DFT results

| Crystal | Symmetry | System | Theory | Remark | Result |
|---|---|---|---|---|---|
| RuRh | R-3m, #166 | - | PBEsol | - | ΔEf 0.0 eV atom⁻¹ |
| MgS₂ | R-3m, #166 | - | PET-OMAD-S (machine-learned potential) | - | ΔEf -0.9 eV atom⁻¹ |
| Ga₆Al₂AsP₅Sb₂ | Pm, #6 | - | PET-OMAD-S (machine-learned potential) | - | ΔEf -0.3 eV atom⁻¹ |
| WMoSSe₃ | P3m1, #156 | antimony at the molybdenum position (Sb_Mo), 1 in 4 | PET-OMat-S+D3(BJ) (machine-learned potential) | - | substitutional energy 4.6 eV |
| Ta₃CrSe₈ | - | arsenic at the selenium position (As_Se) (site 3 of 4) in a sheet, 1 in 24 | PBEsol | doubtful: it includes the strain energy of another functional's geometry | substitutional energy 1.1 eV |
| Be2MnCo | Fm-3m | (110) surface, 3.7 Å film | optB88-vdW | - | magnetization M 1.0 μ_B/atom |
| rock-salt titanium(III) nitride(001) surface | - | 10.6 Å film | PBEsol | - | density of states within about 0.2 eV of the Fermi energy 0.437 states/eV per atom |
| Hg₂Al₃InTe₈ | C2, #5 | - | PBEsol | - | V/N 32 Å3/atom |
| Sr₂HfZrO₆(100) surface | I4/m, #87 | 5.7 Å film | PBEsol | - | conduction band minimum below the vacuum level 1.7 eV |
| SrNiO₂ | Cmcm, #63 | iron at the nickel position (Fe_Ni), 25% Fe | PBEsol | - | density of states within about 0.4 eV of the Fermi energy 0.366 states/eV per atom; DOS spin polarization near EF -23.11 %; total spin magnetic moment of the cell 3.977 Bohr magnetons; max. atomic spin moment ms 2.349 Bohr magnetons |
| ZnCdO₂(110) surface | P4/mmm, #123 | 11.5 Å film | PBE | - | average nearest-neighbor distance ⟨dNN⟩ 2.215 Å; z_max − z_min of the slab's atomic positions 9.415 Å; minimum distance between any two atoms 2.103 Å |
| CaBe₂Ge₂ | P4/nmm, #129 | - | PBEsol+SOC | - | density of states within about 0.4 eV of the Fermi energy 0.161 states/eV per atom |